Calculated properties

| Compound | Case | Method | Remark | Result |
|---|---|---|---|---|
| wurtzite-structure Al₀.₈₃Sc₀.₁₇N with 2.08% of its cation sites occupied by Gd | stress-free, one quasi-random Al39Sc8GdN48 cell, uniform polarization reversal through the layered hexagonal structure | LDA | the same calculation in r2SCAN+rVV10 missed its lab check; real films switch at far lower fields | forward-switching intrinsic E_c, from the steepest gradient of the energy–polarization path 17.2 MV/cm; intrinsic E_c from the steepest slope of the path (backward) 17.4 MV/cm |
| amorphous Si3N4 with 4.3 NH2 and 4.3 NH per nm² | pivalic acid adsorbed, 1.16 nm² cell, gas at 10 Pa | transition-state theory on r2SCAN+rVV10 | not checked against measurements; one patch of a glass that a learned potential made; the slab has a lower form | common logarithm of the fraction of sites occupied by the intact molecule at equilibrium at 250 °C, disregarding reactions -3.8 |